DFT results

When a (100)-oriented surface of BeHg2Te3 in Cmc21, No. 36 (d_slab = 6.5 Å) is calculated with HISS (remark: doubtful: it includes the strain energy of another functional's geometry), the surface energy is 0.18 J/m2.
When CsLiCuAgBr4 in C2, No. 5 is calculated with DFT (LDA) (remark: doubtful: it includes the strain energy of another functional's geometry), the E_form is -1.12 eV atom⁻¹.
When a (110)-oriented surface of Fe2PtPdNi2 in P4/mmm, No. 123 (d_slab = 3.7 Å) is calculated with DFT-r2SCAN, the surface energy is 2.07 J/m2.
When a neutral B interstitial in Sr4RuFe3O12 in P4/mmm (40-atom cell) is calculated with DFT-r2SCAN, the DOS spin polarization near EF is -76.72 % and the highest spin magnetic moment among all atomic sites is 3.751 Bohr magnetons.
When Zr2Cu3Ga in Fmmm, No. 69 is calculated with DFT-r2SCAN (remark: doubtful), the unit cell dimension a is 5.948 Å, the unit cell dimension b is 8.578 Å, the lattice parameter c is 14.85 Å and the mean bond length at the Ga site for 3-fold coordination is 2.474 Å.
When RhAsTe in P21/c, No. 14 is calculated with DFT-PBEsol, the D(E) averaged from about 0.4 eV below to about 0.4 eV above EF is 0.157 states/eV per atom, the isotropic shear modulus μ (Hill approximation) is 68.11 GPa, the polycrystalline Young's modulus (Hill) is 174.0 GPa, the ν (Hill average) is 0.277, the isotropic aggregate VP is 5.132 km s⁻¹ and the shear sound speed (polycrystalline) is 2.849 km s⁻¹.
When a (11-20)-oriented surface of IrO3 in R-3c, No. 167 (d_slab = 4.8 Å) is calculated with DFT-PBEsol, the D(E) averaged from about 0.2 eV below to about 0.2 eV above EF is 0.425 states/eV per atom.
We ran DFT-HSE06 on a (11-20)-oriented surface of RbMnVCl6 in P312, No. 149 (d_slab = 6.3 Å) and found that its VBM depth below vacuum is 7.62 eV.
When V substituting for W (next to 6 S) in NbW3S6Se2 in Imm2 (1 in 6) is calculated with TPSS (remark: doubtful: it includes the strain energy of another functional's geometry), the energy of substitution is -0.15 eV.
We ran DFT (LDA) on a C dopant on a Si site (C_Si) (site 1 of 4) in SiO2 in C2, No. 5 (dopant: C, 5%) and found that its theoretical largest energy gap near the Fermi level is 6.090 eV and its theoretical E_LUMO − E_HOMO is 6.090 eV. As measured, undoped SiO2 (phase not stated) has a band gap of 9.0 eV (indirect).
We ran r2SCAN+SOC on Mg3Ru in I4/mmm and found that its D(E) averaged from about 0.4 eV below to about 0.4 eV above EF is 0.541 states/eV per atom.
We ran SevenNet-0 (machine-learned potential) on Pb5S2SeTe2 in Imm2, No. 44 and found that its E_form is -0.49 eV atom⁻¹.
When YScRhPt in P4mm is calculated with EV93 (remark: doubtful), the D(E) averaged from about 0.2 eV below to about 0.2 eV above EF is 0.489 states/eV per atom and the mean Fermi velocity ⟨vF⟩ is 5.643 10⁵ m/s.
When a neutral Cu vacancy (site 5 of 6) in Ag5Cu6Al in Cm (36-atom cell, from the pure elements) is calculated with DFT-HSE06 (remark: doubtful: it includes the strain energy of another functional's geometry), the defect formation energy is 0.81 eV.
When ZnO in F-43m, No. 216 is calculated with SCAN0, the theoretical largest energy gap near the Fermi level is 3.337 eV and the theoretical E_LUMO − E_HOMO is 3.337 eV. Measurements on it find a band gap of 3.27 eV (zinc blende).
When InGa2As2Sb in Imm2, No. 44 is calculated with DFT-r2SCAN, the unit cell dimension a is 4.201 Å, the unit cell dimension b is 12.70 Å, the lattice parameter c is 5.967 Å, the density is 5.485 g cm⁻³, the average nearest-neighbor distance is 2.523 Å and the closest atom–atom distance is 2.461 Å.